antimony trisulfide in R-3m, no. 166, 2D sheet, 1-layer / PBE+D3(BJ) / ionization energy 5.81 eV
ZrO2 in Pca21, (100) surface, 10.4 Å film / r2SCAN meta-GGA / ionization energy 7.65 eV
wurtzite GaAs in P63mc, (10-10) surface, 10.3 Å film / revPBE+D3(BJ) / ionization energy 4.76 eV; vs experimental value: GaAs (F-43m): ionisation energy 5.47 eV (vacuum-cleaved surface)
BiSb3SeTe5, 2D sheet / DFT (PBEsol) / ionization energy 4.98 eV
wurtzite cadmium oxide in P6_3mc, no. 186, (11-20) slab, film 3.6 angstroms in thickness / r2SCAN meta-GGA / ionization energy 5.85 eV
zinc metasilicate in C2/m, no. 12, (001) slab, film 11.0 angstroms in thickness / DFT (PBEsol) / ionization energy 7.65 eV
low cristobalite (silica), (100) slab, film 5.1 angstroms in thickness / PBE0@PBE / ionization energy 10.30 eV; vs experimental value: SiO2 (amorphous): ionisation energy 9.4 eV
InGaSe2 in P63mc, sheet, 2 layers / r2SCAN+D3(BJ) (remark: doubtful) / ionization energy 6.08 eV
niningerite (magnesium sulfide), (001) slab, film 10.4 angstroms in thickness / AM05 / ionization energy 5.40 eV
CdHgTe2 in P3m1, (11-20) surface, 6.9 Å film / HSE06 hybrid DFT / ionization energy 5.77 eV
2H-aluminum nitride, (11-20) slab, film 9.4 angstroms in thickness / vdW-DF-cx / ionization energy 5.89 eV; vs experimental value: AlN (P63mc): ionisation energy 9.5 eV (air-exposed epitaxial film, unchanged after sputter and anneal, synchrotron ARUPS)
indium(I) iodide in Cmcm, no. 63, 2D sheet, 3-layer stack / DFT (PBEsol) / ionization energy 4.75 eV